First-principles data

| crystal | case | theory | remark | mean length of the stretching bonds [Å] |
|---|---|---|---|---|
| clean (2 × 1) Si(001) surface | band of the symmetric Si-H stretch of SiH2 bonded to two Si (one mode per cell) at the reacting site after the step SiH2(g) → SiH2* (at the two atoms of one dimer (bare Si and bare Si)), 2.4 nm² cell | GGA-PBEsol | the product may have lower forms | 1.499 |